- Rb2Cu2O3 (Ima2), temperature: 300: Boltzmann equation in PET-MAD, on a structure that the potential relaxed and DFT didn't mean relative phonon linewidth at 300 K (BTE, machine-learning potential) 8.94 %